Calculated properties

Formula, Space group, Case, Method, Remark, Result
one added water molecule (whole or as two hydroxyls) in amorphous Ga-Zn oxide (Ga:Zn = 1:2), -, "at a site beside a void where it rests at charge 0 as two hydroxyls, with O bonded to Ga at 1.92 Å, Zn at 2.13 Å, Zn at 2.16 Å, and O bonded to Ga at 1.86 Å, Zn at 2.16 Å, Fermi level at the conduction band minimum, against water vapour", DFT (r2SCAN), "a learned potential made the glass; not checked against measurements, and a related check on crystals missed; without dispersion; one site in one model", formation energy in charge state 0 -1.09 eV
Ni substituting for Al at the (101)[010] symmetric tilt grain boundary in θ-CuAl2, -, "substituting for Al 2.4 Å from the boundary plane, one solute atom per 0.92 nm²", DFT (r2SCAN), not checked against measurements; a lower structure of the clean boundary exists, segregation energy relative to a substitutional site in bulk CuAl2 (negative = favorable segregation) -0.21 eV
Pbcn Hf0.5Zr0.5O2 (010) slab in vacuum (6 cation layers), -, "indexed on a 4.9 × 5.7 × 5.2 Å cell, Hf and Zr in alternate planes, with 2 H2O taken up on each face per 26 Å² cell", one-shot HSE06 on r²SCAN+rVV10 orbitals and geometries, not checked against measurements; it may have no barrier to the lower form; sensitive to the arrangement of H; only metastable; the k-mesh can miss a band edge, "electron affinity (EA) from the bulk conduction band minimum, higher-vacuum-level face 1.20 eV; depth of the bulk conduction band minimum below vacuum on the lower-vacuum-level side 0.62 eV"
reaction AlCpI2* → AlI2* + (Cp)* on Al/Ir-terminated IrAl(110), -, -, optB88-vdW//rev-vdW-DF2, the same calculation in rev-vdW-DF2 missed its lab check; further bonds break past the saddle, "activation barrier relative to the adsorbed reactant 0.67 eV; transition-state level on the energy profile, with the gas-phase reactant as zero -2.75 eV"
Ni-doped Σ3 (112)[1-10] symmetric tilt grain boundary of fcc Cu, -, "substituting for Cu 1.1 Å from the boundary plane, one solute atom per 0.63 nm²", DFT (r2SCAN), this method missed its lab check, E_seg vs. substitutional solute in bulk Cu (E_seg < 0: segregation favored) 0.04 eV
"H2O adsorbed on Si0.5Ge0.5(100), with OH on each dimer's Si and H on its Ge, on alternate sides of the row", -, "coverage 0.82 per nm², intact", r²SCAN+rVV10, one random arrangement of the alloy, "energy cost of deforming the surface to its adsorbed geometry 0.05 eV; distortion energy of the adsorbate, E_dist,ads 0.00 eV; adsorbate-surface interaction energy E_int at the adsorbed geometry -0.73 eV; nonlocal dispersion component of E_ads -0.10 eV; ΔZPE_ads 0.08 eV; largest harmonic wavenumber of the adsorbed species 3761 cm⁻¹"
the gas-phase reaction SiH2(CH3)2 → SiH2CH3 + CH3, -, -, ωB97M(2)//PBE0-D3(BJ), not checked against measurements, reaction enthalpy at 298 K 383.0 kJ/mol
clean Co(0001) compared with amorphous SiO2 with an OH density of 4.1 nm⁻², -, "initial uptake of bis(cyclopentadienyl)cobalt after the inhibitor aniline (100 Pa; a full layer wherever it stays), precursor at 10 Pa", transition-state theory on optB88-vdW//r²SCAN+rVV10 (no better than guessing on published processes), "r2SCAN+rVV10 missed its lab check on sticking probabilities; first steps on ideal surfaces, not a film's selectivity; one patch of a glass that a learned potential made; the slab has a lower form; this approach missed its lab check on selectivity; uptake on Co(0001) may be too high", log10[uptake rate on Co(0001) / uptake rate on SiO2] at 250 °C 1.3; log10[uptake rate on Co(0001) / uptake rate on SiO2] at 350 °C 0.2
θ-Al2O3, C2/m, "N on O's site, charge +2, spin 1/2, on the O site with 3 Al at a mean 1.83 Å, about C1 symmetry, nucleus: O with 3 Al at 1.73 to 1.87 Å, 2.7 Å from the atom with the most spin", DD-PBE0 on HSE06 geometries, -, a_iso(¹⁷O) -7.44 MHz; uniaxial hyperfine constant b of the oxygen-17 nucleus (A∥ = a + 2b) -4.02 MHz; ¹⁷O quadrupolar coupling constant CQ 3.76 MHz; site spin magnetisation (Voronoi-cell integration) 0.021 electrons
gaseous ZnEt(NEtMe), -, name: ethyl(ethylmethylamido)zinc, PBE0-D3(BJ)//ωB97X-D3(BJ), not checked against measurements, IE_v 7.26 eV; adiabatic ionisation potential (AIP) 7.04 eV
gas-phase reaction ZnHMe → ZnH + Me, -, -, a collision-limit estimate on ωB97M(2)//PBE0-D3(BJ), not checked against measurements, log10 of the upper-bound first-order rate constant (s⁻¹) in the high-pressure limit at 200 °C -17.2; log10 of the upper-bound first-order rate constant (s⁻¹) in the high-pressure limit at 300 °C -11.1; log10 of the upper-bound first-order rate constant (s⁻¹) in the high-pressure limit at 400 °C -6.9
aqueous [Ru(SO4)(OH)(H2O)4], -, "octahedral, doublet, ligand bound by 1 sulfuryl O; ligand, in any protonation state: sulfate", B3LYP-D4/C-PCM with no outer waters, -, bond length from Ru to the ligand's sulfuryl O 2.022 Å; Ru–O(hydroxide) bond distance 1.923 angstrom; minimum Ru–O(H2O) bond distance 2.086 angstrom; largest Ru–Ow bond distance 2.172 angstrom
monoclinic InGaZnO4, P2/m, "Hf(In)–O(i) pair, Ga and Zn ordered in rows, charge +2, spin 1/2, on the In site with 6 O at a mean 2.19 Å, about Cs symmetry, nucleus: Hf with 7 O at 2.04 to 2.30 Å, part of the defect, 2.3 Å from the atom with the most spin", hybrid DFT (HSE06), the isotropic part lacks core polarization, ¹⁷⁷Hf HFC principal value Aii (lowest in magnitude) -7.05 MHz; ¹⁷⁷Hf principal hyperfine coupling constant (middle by magnitude) -7.53 MHz; hafnium-177 hyperfine interaction tensor eigenvalue farthest from zero -8.94 MHz
the aqueous cleavage of the Ga-O bond of Ga(OH)2(H2O)-OSi(OH)3 (a cluster model of a silicate of Ga) by HF with H3O⁺, -, "3 further explicit waters, etchant at 1 mol/L, its parts already together, a path on which the metal first binds the new group", ωB97M-V/C-PCM//B3LYP-D4, "this method missed its lab check; the change with temperature is unreliable; the metal has fewer neighbors than in many solids, so may react far more easily than its film; the metal may hold too few waters; ωB97M-V's barriers on metals are below measured ones; forms with a further bridge, which can be much lower, were left out", log10 of the per-bond transition state theory rate in s⁻¹ at 80 °C with 1 M preformed etchant complex 5.7
Ni diffusion along the Σ9 (221)[1-10] symmetric tilt grain boundary in fcc Ag, -, -, RPBE, the same calculation in r2SCAN missed its lab check; may depend on the cell's width, "vacancy-mediated migration barrier of substitutional Ni on Ag sites along [1-10], as an Ni–vacancy pair 0.33 eV; vacancy-mediated migration barrier of substitutional Ni on Ag sites along [11-4], as an Ni–vacancy pair 0.58 eV"
amorphous indium zinc oxide (In:Zn = 2:1 in atomic ratio) with interstitial hydrogen, -, 168-atom sample no. 7, r²SCAN + transition-state theory, "a learned potential made the glass; the activation energy is too high, to judge by measurements", "log10 D (cm²/s) at 100 °C, q = +1 -18.7; log10 D (cm²/s) at 200 °C, q = +1 -15.2; log10 D (cm²/s) at 300 °C, q = +1 -12.9; log10 D (cm²/s) at 400 °C, q = +1 -11.3"